tetragonal AlIn₂Sb₃ (I-4m2), anion: Sb / r2SCAN+rVV10 / ΔE_rxn for hydrolytic decomposition yielding SbH₃ -1.80 eV per H₂O
monoclinic MoGd₂O₆ / r2SCAN+U+rVV10 / bulk modulus B 126 GPa
orthorhombic Al₃Zr₂ (Fdd2) / r2SCAN+rVV10 / shear modulus 77 GPa / Young modulus 190 GPa
TiVO3 (R3c), (11-20) surface / r²SCAN (remark: on (11−20), next to O, Ti and V) / r2SCAN final-state (FS) energy of H₂ split into neighbouring adsorbates -0.51 eV
hexagonal thallium antimonide (P6₃mc) / r2SCAN+rVV10 / net magnetization 0.00 μB per atom
monoclinic Zr₅BaO₁₁ (P2₁/c) / r²SCAN / shear modulus 52 GPa / Young modulus 134 GPa
trigonal Cu₂HfP₂ (P-3m1) / r²SCAN / net magnetization 0.00 μB per atom
BaSc2Te4 (Pnma) / the Wannier-Mott model (on r2SCAN's masses and permittivity) (remark: by the Wannier-Mott model) / calculated binding energy of the exciton associated with the optical gap 0.03 eV
rhombohedral InSbTe₃ (R3m) / r2SCAN+rVV10 / shear modulus 10.9 GPa / Young modulus 29.3 GPa
K3BiAs6Se12 (P-3) / HSE / calculated bandgap energy 2.14 eV
orthorhombic AlAgCa₂ (Cmcm) / r²SCAN / atomic volume 25.5 Å³/atom
monoclinic TlSbP₂S₆(100) (P2₁) / r2SCAN+rVV10 / surface formation energy 0.26 J/m²